* amorphous-phase InGaZnO4, O atom (bonded to 1 In, 1 Ga and 2 Zn; 3.36 Å from the defect) at interstitial H (charge +1; as a hydroxyl; nearest metals Ga at 2.4 Å, Ga at 2.5 Å, Zn at 2.7 Å, Ga at 3.0 Å and Ga at 3.1 Å): HSE06 on r2SCAN geometries (remark: such values missed their lab check; a learned potential made the glass) NQCC C_Q for ¹⁷O -1.70 MHz
* amorphous Ga-Zn oxide (Ga:Zn = 1:5), O atom (bonded to 1 Ga and 3 Zn; 3.48 Å from the defect) at an O vacancy holding two H (charge +2; as one H on metal and a hydroxyl; the missing O was bonded to 2 Ga and 1 Zn; nearest metals Ga at 1.4 Å, Zn at 1.9 Å, Ga at 2.3 Å, Zn at 3.6 Å and Zn at 3.6 Å): LAK on r2SCAN geometries (remark: such values missed their lab check; a learned potential made the glass; includes a lasting rearrangement of the glass) NQCC C_Q for ¹⁷O -3.34 MHz
* amorphous gallium zinc oxide with an atomic Ga:Zn ratio of 1:1, O atom (bonded to 2 Ga and 1 Zn at 1.84 to 2.06 Å), defect-free, melt-quenched sample 1: HSE06 on r2SCAN geometries (remark: such values missed their lab check; a learned potential made the glass) NQCC C_Q for ¹⁷O 5.83 MHz
* amorphous indium zinc oxide with an atomic In:Zn ratio of 1:5, O atom (bonded to 3 In and 1 Zn; 3.73 Å from the defect) at interstitial H (charge -1; as a hydroxyl; nearest metals Zn at 2.4 Å, Zn at 2.5 Å, Zn at 2.5 Å, Zn at 2.5 Å and Zn at 2.6 Å): HSE06 on r2SCAN geometries (remark: such values missed their lab check; a learned potential made the glass; it may ionize in a larger cell; metals trap two of the electrons, and in HSE06 such forms are almost never as stable as charge +1) NQCC C_Q for ¹⁷O 3.53 MHz
* amorphous-phase Ga2O3, O atom (bonded to 3 Ga at 1.83 to 1.99 Å) (the 3rd highest in coupling of 3 such), defect-free, melt-quenched sample 2: LAK on r2SCAN geometries (remark: such values missed their lab check; a learned potential made the glass) NQCC C_Q for ¹⁷O -4.43 MHz
* amorphous indium zinc oxide with an atomic In:Zn ratio of 2:1, O atom (bonded to 4 In at 2.12 to 2.27 Å), defect-free, melt-quenched sample 1: LAK on r2SCAN geometries (remark: such values missed their lab check; a learned potential made the glass) NQCC C_Q for ¹⁷O 1.75 MHz
* non-crystalline In–Ga–Zn oxide with [In]:[Ga]:[Zn] = 2:1:2, O atom (bonded to 1 In, 1 Ga and 2 Zn at 1.87 to 2.15 Å), defect-free, melt-quenched sample 4: DFT (r2SCAN) (remark: such values missed their lab check; a learned potential made the glass) NQCC C_Q for ¹⁷O -1.54 MHz, electric-field-gradient (EFG) asymmetry η 0.55
* amorphous In-Ga-Zn oxide (In:Ga:Zn = 5:1:6), O atom (bonded to 1 In and 2 Zn; 3.18 Å from the defect) at interstitial H (charge +1; as a hydroxyl; nearest metals Zn at 2.5 Å, In at 2.6 Å, In at 2.7 Å, In at 3.1 Å and Ga at 3.2 Å): LAK on r2SCAN geometries (remark: such values missed their lab check; a learned potential made the glass) NQCC C_Q for ¹⁷O 4.00 MHz
* amorphous indium gallium oxide with an atomic In:Ga ratio of 3:1, O atom (bonded to 3 In; 3.18 Å from the defect) at an O vacancy (charge +2; the missing O was bonded to 2 In and 1 Ga; nearest metals In at 2.1 Å, Ga at 2.4 Å, In at 2.8 Å, In at 3.1 Å and In at 3.5 Å): HSE06 on r2SCAN geometries (remark: such values missed their lab check; a learned potential made the glass; includes a lasting rearrangement of the glass) NQCC C_Q for ¹⁷O 6.73 MHz
* amorphous In-Ga oxide (In:Ga = 1:1), O atom (bonded to 4 In and 1 Ga; 3.11 Å from the defect) at an O vacancy holding one H (charge -1; as H on metal; the missing O was bonded to 4 In; nearest metals In at 2.1 Å, In at 2.3 Å, In at 2.3 Å, In at 2.6 Å and Ga at 3.1 Å): HSE06 on r2SCAN geometries (remark: such values missed their lab check; a learned potential made the glass; it may ionize in a larger cell; metals trap two of the electrons, and in HSE06 such forms are almost never as stable as charge +1; the sign means little, as η is near 1) NQCC C_Q for ¹⁷O -1.84 MHz
* non-crystalline In–Ga–Zn oxide with [In]:[Ga]:[Zn] = 1:1:2, O atom (bonded to 1 In and 2 Zn at 1.94 to 2.17 Å), defect-free, melt-quenched sample 1: HSE06 on r2SCAN geometries (remark: such values missed their lab check; a learned potential made the glass) NQCC C_Q for ¹⁷O 4.56 MHz
* amorphous In-Ga-Zn oxide (In:Ga:Zn = 10:1:1), O atom (bonded to 3 In and 1 Ga; 3.51 Å from the defect) at interstitial H (charge +1; as a hydroxyl; nearest metals In at 2.6 Å, In at 2.6 Å, In at 3.0 Å, In at 3.1 Å and In at 3.2 Å): LAK on r2SCAN geometries (remark: such values missed their lab check; a learned potential made the glass; includes a lasting rearrangement of the glass) NQCC C_Q for ¹⁷O 3.25 MHz
* amorphous In-Ga-Zn oxide (In:Ga:Zn = 2:1:1), O atom (bonded to 1 In, 1 Ga and 1 Zn; 3.37 Å from the defect) at interstitial H (charge -1; as a hydroxyl; nearest metals In at 2.6 Å, In at 2.7 Å, Zn at 2.8 Å, Ga at 2.8 Å and Zn at 3.2 Å): DFT (r2SCAN) (remark: such values missed their lab check; a learned potential made the glass; it may ionize in a larger cell; metals trap two of the electrons, and in HSE06 such forms are almost never as stable as charge +1) NQCC C_Q for ¹⁷O 4.90 MHz, electric-field-gradient (EFG) asymmetry η 0.59
* non-crystalline In–Ga–Zn oxide with [In]:[Ga]:[Zn] = 3:1:2, O atom (bonded to 2 In, 1 Ga and 1 Zn at 1.88 to 2.16 Å), defect-free, melt-quenched sample 2: r2SCAN with semicore states (remark: such values missed their lab check; a learned potential made the glass) NQCC C_Q for ¹⁷O 2.93 MHz
* amorphous In-Ga-Zn oxide (In:Ga:Zn = 1:3:6), O atom (bonded to 1 In, 1 Ga and 2 Zn; 3.20 Å from the defect) at an O vacancy holding one H (charge -1; as H on metal; the missing O was bonded to 1 In, 1 Ga and 1 Zn; nearest metals Ga at 2.1 Å, Zn at 2.3 Å, Zn at 3.1 Å, In at 3.4 Å and Zn at 3.5 Å): HSE06 on r2SCAN geometries (remark: such values missed their lab check; a learned potential made the glass; it may ionize in a larger cell; metals trap two of the electrons, and in HSE06 such forms are almost never as stable as charge +1) NQCC C_Q for ¹⁷O 4.28 MHz
* non-crystalline In–Ga–Zn oxide with [In]:[Ga]:[Zn] = 1:3:2, O atom (neighbours Zn at 1.98 Å (which has 4 O), Ga at 2.04 Å (5 O), In at 2.20 Å (5 O), Zn at 2.20 Å (5 O); 2.57 Å from the defect) at interstitial H (charge -1; as H on metal; nearest metals Zn at 1.8 Å, In at 1.8 Å, Ga at 2.6 Å, Zn at 2.9 Å and Zn at 3.0 Å): HSE06 on r2SCAN geometries (remark: such values missed their lab check; a learned potential made the glass; usually not the lowest form at this charge) NQCC C_Q for ¹⁷O -2.26 MHz, electric-field-gradient (EFG) asymmetry η 0.81
* non-crystalline In–Ga–Zn oxide with [In]:[Ga]:[Zn] = 1:2:1, O atom (bonded to 1 In, 2 Ga and 1 Zn; 3.30 Å from the defect) at interstitial H (charge -1; as a hydroxyl; nearest metals Ga at 2.5 Å, Ga at 2.6 Å, Ga at 2.9 Å, Ga at 3.0 Å and Zn at 3.2 Å): HSE06 on r2SCAN geometries (remark: such values missed their lab check; a learned potential made the glass; metals trap two of the electrons, and in HSE06 such forms are almost never as stable as charge +1) NQCC C_Q for ¹⁷O 3.11 MHz
* amorphous indium gallium oxide with an atomic In:Ga ratio of 1:2, O atom (bonded to 1 In and 2 Ga; 3.56 Å from the defect) at interstitial H (charge -1; as a hydroxyl; nearest metals In at 2.4 Å, In at 2.7 Å, In at 2.7 Å, In at 2.8 Å and In at 3.0 Å): LAK on r2SCAN geometries (remark: such values missed their lab check; a learned potential made the glass; it may ionize in a larger cell; metals trap two of the electrons, and in HSE06 such forms are almost never as stable as charge +1; includes a lasting rearrangement of the glass) NQCC C_Q for ¹⁷O 5.04 MHz
* non-crystalline In–Ga–Zn oxide with [In]:[Ga]:[Zn] = 2:2:1, O atom (bonded to 1 In, 2 Ga and 1 Zn; 2.52 Å from the defect) at interstitial H (charge +1; as a hydroxyl; nearest metals Ga at 2.4 Å, In at 2.5 Å, Ga at 2.5 Å, Zn at 2.6 Å and Ga at 2.9 Å): HSE06 on r2SCAN geometries (remark: such values missed their lab check; a learned potential made the glass) NQCC C_Q for ¹⁷O -3.31 MHz
* non-crystalline In–Ga–Zn oxide with [In]:[Ga]:[Zn] = 2:1:3, O atom (bonded to 2 In and 2 Ga; 3.50 Å from the defect) at an O vacancy (charge 0; the missing O was bonded to 2 In, 1 Ga and 1 Zn; nearest metals In at 1.9 Å, In at 2.2 Å, Ga at 2.4 Å, Zn at 3.0 Å and Zn at 3.4 Å): DFT (r2SCAN) (remark: such values missed their lab check; a learned potential made the glass; includes a lasting rearrangement of the glass; the sign means little, as η is near 1) NQCC C_Q for ¹⁷O 1.48 MHz, electric-field-gradient (EFG) asymmetry η 0.97
* non-crystalline In–Ga–Zn oxide with [In]:[Ga]:[Zn] = 1:4:1, O atom (bonded to 1 In and 2 Ga; 3.40 Å from the defect) at interstitial H (charge -1; as a hydroxyl; nearest metals Ga at 2.4 Å, Ga at 2.5 Å, In at 2.6 Å, Ga at 2.7 Å and In at 2.9 Å): HSE06 on r2SCAN geometries (remark: such values missed their lab check; a learned potential made the glass; metals trap two of the electrons, and in HSE06 such forms are almost never as stable as charge +1; includes a lasting rearrangement of the glass) NQCC C_Q for ¹⁷O 3.84 MHz
* non-crystalline In–Ga–Zn oxide with [In]:[Ga]:[Zn] = 3:1:1, O atom (bonded to 4 In; 3.01 Å from the defect) at an O vacancy (charge 0; the missing O was bonded to 2 In, 1 Ga and 1 Zn; nearest metals In at 1.4 Å, Ga at 1.7 Å, Zn at 2.5 Å, In at 2.5 Å and In at 3.7 Å): LAK on r2SCAN geometries (remark: such values missed their lab check; a learned potential made the glass) NQCC C_Q for ¹⁷O -1.61 MHz
* amorphous indium zinc oxide with an atomic In:Zn ratio of 1:3, O atom (bonded to 1 In and 3 Zn; to 1 In and 2 Zn without the defect; 2.68 Å from the defect) at interstitial H (charge -1; as H on metal; nearest metals Zn at 1.7 Å, In at 1.9 Å, Zn at 2.6 Å, Zn at 2.8 Å and Zn at 3.2 Å): HSE06 on r2SCAN geometries (remark: such values missed their lab check; a learned potential made the glass; usually not the lowest form at this charge) NQCC C_Q for ¹⁷O -2.06 MHz
* non-crystalline In–Ga–Zn oxide with [In]:[Ga]:[Zn] = 4:2:3, O atom (bonded to 1 In, 1 Ga and 2 Zn; 2.90 Å from the defect) at an O vacancy holding two H (charge 0; as two H on metals; the missing O was bonded to 4 In; nearest metals In at 2.1 Å, In at 2.2 Å, In at 2.6 Å, In at 2.6 Å and In at 3.3 Å): LAK on r2SCAN geometries (remark: such values missed their lab check; a learned potential made the glass) NQCC C_Q for ¹⁷O -1.91 MHz